## OH-terminated m-ZrO₂(1̄11) (4.5 bridging OH nm⁻²), surface Zr atom (bonded to 6 O, and to N of the adsorbate; 1.6 Å below the adsorbate-free surface's top heavy atom) beside intact adsorbed imidazole, coverage 0.75 × 10¹⁴ cm⁻²
r2SCAN ΔSCF on r2SCAN+rVV10 geometries results
remark: its lab check passed, but had no case like this; its calibration, in a metal, may not carry over; less sure for a transition metal in a compound
Zr 3d5/2 binding energy (referenced to the vacuum level of the adsorbate-free surface, calibrated to one measured line): 185.84 eV